Calculated properties

r2SCAN gives MnPd2O6 (space group P-31m) a conduction-band effective mass of 0.74 m₀.
PET-MAD-S 1.6 (machine-learned potential) predicts that a (100)-oriented surface of Ir8 Mo1 (space group I4/mmm, no. 139) (8.1 Å film) has a surface energy σ of 3.06 J/m².
HSE06 predicts that Sb substituting for As (site 3 of 3) in Sr2PdNi3As4 (space group P-4m2) (12.5% Sb) has a density of states within about 0.4 eV of the Fermi energy of 0.412 states/eV per atom.
r2SCAN predicts that neutral Mo on the Hf site in ordered Hf0.5Ti0.5MoN (space group Pm, no. 6) (24-atom cell) has a density of states within about 0.4 eV of the Fermi energy of 0.492 states/eV per atom.
MACE-MPA-0 (machine-learned potential) predicts that Ga substituting for Mg in wurtzite MgSe (space group P63mc) (1 in 24) has a ΔE_sub of 1.99 eV.
PBEsol gives a (110)-oriented film of Cu1 Nb1 Ru2 Ta2 (about 8 Å thick, with Ni for the outermost Ru) a density of states within about 0.2 eV of the Fermi energy of 0.919 states/eV per atom.
PBEsol predicts that Cd1 Mg2 S6 Zn3 (space group P31m, no. 157) has a static relative permittivity of 8.4.
r2SCAN predicts that Co1 Cu12 Pt1 (space group R-3, no. 148) (remark: not the ground state) has a mass density of 10.22 g/cm^3, a mean NN distance of 2.522 Å, an a-axis length of 6.764 Å, a c-axis lattice parameter of 12.51 Å, an average nearest-neighbor distance around Pt (CN = 12) of 2.586 Å and an average nearest-neighbor distance around Co (CN = 12) of 2.539 Å.
PBEsol gives a neutral Ni-on-Pt antisite in RuPtNiAl3 (space group P4mm) (24-atom cell, from the pure elements) an energy of formation of 0.75 eV.
PBEsol predicts that Li substituting for Mg in CaMg2Au2 (space group I4/mmm) (1 in 10) has a ΔE_sub of 0.07 eV.
LDA gives stannic oxide (SnO2) (space group Pnma, no. 62) a calculated minimum direct energy gap of 1.525 eV. In experiments on SnO2 (rutile, P42/mnm), the band gap is 3.5 eV.
TM gives Ge1 Mn1 Pr1 (space group P4/nmm, no. 129) a magnetization M of 1.48 μB/atom.
PET-OMAD-S (machine-learned potential) predicts that S5 Sn6 Te4 (space group P1, no. 1) (remark: doubtful: it includes the strain energy of another functional's geometry) has an E_f of -0.31 eV/atom.
r2SCAN predicts that a neutral Pd vacancy (site 2 of 3) in Ba2 In3 Pd4 Zn1 (space group C222, no. 21) (30-atom cell) has a density of states within about 0.4 eV of the Fermi energy of 0.510 states/eV per atom.
HSE06 gives a neutral C vacancy (next to 4 Ti and 2 V) in TiVC (space group I-4m2) (30-atom cell) (remark: doubtful: the average over energy may be far from the value at the Fermi level itself, and can even change the other way) a density of states within about 0.4 eV of the Fermi energy of 0.467 states/eV per atom.
PBEsol predicts that a (110)-oriented surface of Br2 Cs2 I4 Nb1 (space group C2/m, no. 12) (13.6 Å film) has a workfunction of 3.77 eV.
rVV10 gives a neutral Cl vacancy in Cl4 O1 Re1 (space group I4, no. 79) (30-atom cell, from the pure elements) an energy of formation of 1.95 eV.
r2SCAN+SOC gives 2H-niobium disulphide a density of states within about 0.4 eV of the Fermi energy of 0.689 states/eV per atom.
HSE06 predicts that a neutral Sb vacancy (site 1 of 2) in a sheet of Sb3 Se4 (28-atom cell) (remark: doubtful) has a workfunction of 5.27 eV.
PBEsol predicts that a (110)-oriented surface of Cs2 H6 Si1 (space group Fm-3m, no. 225) (5.9 Å film) has an EA of 1.90 eV.
PBEsol gives neutral Pd on the Sc site (12-fold site) in Au1 Pd2 Sc5 (space group I4/mcm, no. 140) (32-atom cell, from the pure elements) an energy of formation of -0.31 eV.
HISS gives a (100)-oriented surface of ordered PbSe0.5Te0.5 (space group Pmn21, no. 31) (6.8 Å film) a valence band maximum below the vacuum level of 4.98 eV.
HSE06 gives Ag1 La2 P4 Pd3 (space group P-4m2, no. 115) a bulk modulus B of 122 GPa.
HSE12s gives a (11-20)-oriented surface of As1 K1 O6 Se1 (space group P312, no. 149) (7.3 Å film) a valence band maximum below the vacuum level of 8.77 eV.
PET-OMat-S (machine-learned potential) predicts that the (11-20) surface of TaSnSe2 (space group P63/mmc) (8.5 Å film) has a surface energy σ of 0.69 J/m².
LDA predicts that Pb replacing Ga (site 3 of 3) in ordered Ga0.5Al0.5P (space group C2, no. 5) (1 in 9) (remark: doubtful: it includes the strain energy of another functional's geometry) has a ΔE_sub of 2.11 eV.
HSE06 predicts that Co3 Ga4 (space group R-3m, no. 166) has a density of states within about 0.2 eV of the Fermi energy of 0.480 states/eV per atom.
rev-vdW-DF2 gives a (110)-oriented surface of CsCl-type LuCd (12.8 Å film) a density of states within about 0.2 eV of the Fermi energy of 0.950 states/eV per atom.
r2SCAN predicts that the (010) surface of SrRu2Ge2 (space group Fddd) (7.8 Å film) has a mean NN distance of 2.547 Å, a distance between the top and bottom atomic planes of the slab of 6.315 Å and a shortest interatomic distance of 2.372 Å.
MS-B86bl predicts that a (110)-oriented surface of C1 Hf1 N2 Zr2 (space group I4/mmm, no. 139) (9.1 Å film) has a density of states within about 0.2 eV of the Fermi energy of 0.204 states/eV per atom.
r2SCAN+SOC gives As3 Bi4 (space group R-3m, no. 166) (remark: doubtful) a density of states within about 0.4 eV of the Fermi energy of 0.502 states/eV per atom.
PBEsol gives a (100)-oriented surface of ordered Mg0.2Cd0.4Hg0.4Se (space group I-4m2, no. 119) (4.3 Å film) a valence band maximum below the vacuum level of 5.54 eV.